Within GW (G0W0@r²SCAN), AlWO4 (space group C2/m) (start: r²SCAN) is found to have a calculated energy band gap of 2.7 eV. Cs2SrI4 (space group I4/mmm) was studied in HSE06, where its calculated energy band gap equals 4.7 eV. ordered Rb0.5Li0.5Br (space group Cmc21) was studied in HSE06, where its calculated energy band gap equals 5.6 eV. Tl4CaO3 (space group R-3m) was studied in HSE06, where its calculated energy band gap equals 1.4 eV. Within HSE06, Ba2NiTiO6 (space group R-3m) is found to have a calculated energy band gap of 3.3 eV. Within r2SCAN, Ba2ThMn2As4 (space group C2/m) is found to have a calculated energy band gap of 0.7 eV. Within r2SCAN, LaPd2Ga2 (space group I4/mmm) is found to have a calculated energy band gap of 0.0 eV. Li2CoO3 (space group C2/c) was studied in r²SCAN+U, where its calculated energy band gap equals 1.6 eV. Within DD-r²SCANH with spin-orbit coupling, pyrochlore Y2Pt2O7 is found to have a calculated energy band gap of 3.2 eV. LiTl2YF6 (space group Fm-3m) was studied in DD-r²SCANH with spin-orbit coupling, where its calculated energy band gap equals 7.0 eV. Within HSE06, AgLuTe2 (space group P3m1) is found to have a calculated energy band gap of 1.8 eV. Ge11Si3 (space group R3) was studied in HSE06, where its calculated energy band gap equals 1.1 eV.